a single Ru adatom on Cu(100) with Ga in a quarter of its top layer by transition-state theory on PBEsol with r2SCAN+rVV10's prefactor (remark: not checked against measurements; the added element's arrangement is assumed; the prefactor is assumed, and may be tenfold off) -> exchange rate per path with a surface atom at 25 °C 94000 s⁻¹, exchange rate per path with a surface atom at 100 °C 3.1e+06 s⁻¹, exchange rate per path with a surface atom at 250 °C 1.7e+08 s⁻¹, exchange rate per path with a surface atom at 400 °C 1.6e+09 s⁻¹
single W adatom on the W_0.75Ni_0.25 surface alloy on W(110) (alloyed in the top layer only) by transition-state theory on PBEsol with r2SCAN+rVV10's prefactor (remark: not checked against measurements; the added element's arrangement is assumed; the prefactor is assumed, and may be tenfold off) -> exchange rate per path with a surface atom at 25 °C 6.1e-13 s⁻¹, exchange rate per path with a surface atom at 100 °C 5.5e-08 s⁻¹, exchange rate per path with a surface atom at 250 °C 0.024 s⁻¹, exchange rate per path with a surface atom at 400 °C 33 s⁻¹
single Mo adatom on the Mo_0.75Cr_0.25 surface alloy on Mo(110) (alloyed in the top layer only) by transition-state theory on PBEsol (remark: not checked against measurements; the added element's arrangement is assumed; the prefactor is assumed, and may be tenfold off) -> exchange rate per path with a surface atom at 25 °C 1.5e-15 s⁻¹, exchange rate per path with a surface atom at 100 °C 4.3e-10 s⁻¹, exchange rate per path with a surface atom at 250 °C 0.00070 s⁻¹, exchange rate per path with a surface atom at 400 °C 2.0 s⁻¹
a single Mo adatom on Ru(0001) with Ge in a quarter of its top layer by transition-state theory on RPBE with PBEsol's prefactor (remark: not checked against measurements; the added element's arrangement is assumed; the prefactor is assumed, and may be tenfold off) -> exchange rate per path with a surface atom at 25 °C 0.0014 s⁻¹, exchange rate per path with a surface atom at 100 °C 1.6 s⁻¹, exchange rate per path with a surface atom at 250 °C 5400 s⁻¹, exchange rate per path with a surface atom at 400 °C 480000 s⁻¹